With r2SCAN+rVV10 on rescaled rev-vdW-DF2 geometries, we obtain for B in place of one Si atom 3.3 Å below the Ni/Si-terminated NiSi(010) surface (axes b < a < c) (remark: the same calculation in rev-vdW-DF2 missed its lab check on pure metals) an energy change on replacing one silicon atom with boron drawn from gaseous BH3 less 3/2 H2, the removed atom going to solid silicon of 0.26 eV and a segregation energy relative to the equivalent site 5.0 Å below the surface (negative if this site is favored) of 0.06 eV.
With RPBE on rescaled rev-vdW-DF2 geometries, we obtain for one chlorine atom incorporated on the iridium sublattice of IrSi at 3.5 Å below the silicon-terminated (011) face (c > a > b cell setting, Cl does not stay on the site when relaxed) (remark: the same calculation in rev-vdW-DF2 missed its lab check on pure metals; a whole plane shifted sideways, so it may depend on the slab's size) an E_f(Cl_Ir) vs. HCl(g) − 0.5 H2(g) and solid Ir of 4.11 eV.
Calculations on stepped Ru(10-15) with one Ru atom at a depth of 3.9 Å replaced by Br with RPBE on rescaled rev-vdW-DF2 geometries (remark: the same calculation in rev-vdW-DF2 missed its lab check on pure metals) yield an E_f(Br_Ru) vs. HBr(g) − 0.5 H2(g) and solid Ru of 4.67 eV.
With r2SCAN+rVV10 on rescaled rev-vdW-DF2 geometries, we obtain for substitutional Pt on one Si site 1.9 Å below the Si-terminated NbSi2(10-12) surface (remark: the same calculation in rev-vdW-DF2 missed its lab check on pure metals) an E_sub (Pt replacing Si, solid Pt and Si as references) of 0.78 eV and a segregation energy relative to the equivalent site 4.1 Å below the surface (negative if this site is favored) of -0.43 eV.